Calculated properties

(001) Nb4SbSe8 surface (F-43m, cubic), 5.3 Å film
functional: HISS
work function: 5.29 eV

MoV2Te6 (C2/m, monoclinic), 2D sheet, 1 layer
functional: TASK
remark: doubtful
work function: 4.52 eV

CoSn (P63/mmc), (10-10) surface, 6.7 Å film
functional: HSE06 hybrid DFT
work function: 4.12 eV

(10-10) In4Ag2PdBa surface (R-3m, rhombohedral), 6.7 Å film
functional: optPBE-vdW
work function: 3.84 eV

SrPtGe (P213), (001) surface, 13.2 Å film
functional: r2SCAN meta-GGA
work function: 3.30 eV

HfPd3Al2 (P-3m1), (10-10) surface, 3.8 Å film
functional: N12
work function: 3.41 eV

(10-10) Al2MoTi3 surface (P-3m1, trigonal), 15.4 Å film
functional: r2SCAN meta-GGA
work function: 3.98 eV

(11-20) InCuAgAu surface (P3m1, trigonal), 8.9 Å film
functional: HSE06 hybrid DFT
work function: 4.27 eV

Ni6Sc2Si, slab cut parallel to the (0001) plane, about 11 Å thick (on the ordered crystal's own axes), with Pt for the outermost Ni
functional: HISS
work function: 4.62 eV

(001) Ni2ScGe3 surface (I4/mmm, tetragonal), 11.9 Å film
functional: HISS
work function: 5.26 eV

In2Sb4Se4Te5, Ti_{Sb} (site 2 of 4) in a sheet, 1 in 8
functional: HSE06 hybrid DFT
remark: doubtful
work function: 4.42 eV

(10-10) In3Se surface (R-3m, rhombohedral), 5.7 Å film
functional: HISS
remark: doubtful
work function: 3.96 eV

La3Ni2Si3 (Cmcm), (110) surface, 7.6 Å film
functional: DFT-LDA
work function: 3.30 eV

(11-20) Al4CoRhRu2 surface (R3m, rhombohedral), 8.3 Å film
functional: r2SCAN meta-GGA
work function: 4.75 eV

Sn4AuCo, slab cut parallel to the (10-10) plane, about 8 Å thick ({211} on the underlying cubic axes), with Sb for the outermost Sn
functional: HSE06 hybrid DFT
remark: doubtful: a label or description may not fit the structure that was computed
work function: 4.50 eV

AuCrTe2 (R-3m), (10-10) surface, 6.8 Å film
functional: HSE06 hybrid DFT
work function: 5.09 eV

Zr2N (P-3m1), (10-10) surface, 5.6 Å film
functional: DFT (PBEsol)
work function: 3.22 eV

(100) double perovskite ReCaBa2O6 surface (I4/m, tetragonal), 8.8 Å film
functional: r2SCAN meta-GGA
work function: 2.77 eV

(001) Ag2Au5 surface (C2/c, monoclinic), 11.2 Å film
functional: rev-vdW-DF2
work function: 5.08 eV

TaFeGe (Pnma), (010) surface, 3.8 Å film
functional: DFT (PBEsol)
work function: 4.47 eV

Sn2TaZrSe8 (P2/m, monoclinic), 2D sheet, 1 layer
functional: r2SCAN meta-GGA
remark: doubtful
work function: 5.53 eV

SrTaIr2Al (I-4m2), (100) surface, 4.2 Å film
functional: DFT (PBEsol)
work function: 3.60 eV

(0001) Co3Ta surface (P63/mmc, hexagonal), 4.1 Å film
functional: r2SCAN meta-GGA
work function: 4.93 eV

(001) Cu3Ni surface (Pmmn, orthorhombic), 17.2 Å film
functional: DFT (PBEsol)
work function: 4.89 eV